Ca4LaO10B3 in Cm, #8 / r²SCAN / refractive index for light polarized at θ = 26° from z and φ = 180° from x 1.728 / index of refraction for b-polarized light 1.750 / refractive index for light polarized at θ = 64° from z and φ = 0° from x 1.762
Ba3In4O9 in R32 / r²SCAN / ordinary refractive index 2.059 / refractive index for light polarized along the c axis 2.107